{"formula": "TiTaC2", "sg": "P4/mmm, tetragonal", "case": "Nb_Ta, 1 in 8", "xc": "r2SCAN", "remark": "doubtful", "DOS within ~0.4 eV of EF [states/eV per atom]": 0.252}
{"formula": "NiAg2Al3", "sg": "P4/mmm, tetragonal", "case": "neutral Ag_Ni, 24-atom cell", "xc": "LAK", "DOS within ~0.4 eV of EF [states/eV per atom]": 0.262}
{"formula": "HfZrSe2Te2", "sg": "P3m1, trigonal", "case": "neutral Li_i, 24-atom cell", "xc": "PBEsol", "DOS within ~0.4 eV of EF [states/eV per atom]": 0.268}
{"formula": "Mn2P (dimanganese phosphide)", "sg": "P-62m, hexagonal", "xc": "PBEsol", "DOS within ~0.4 eV of EF [states/eV per atom]": 0.909, "spin polarization ratio near the Fermi energy [%]": 20.30, "maximum spin magnetic moment on a single atom [μB]": 2.539, "observed": "ordered moment 1.68 μB (hexagonal, for Mn, 4.2 K, Mn II site)"}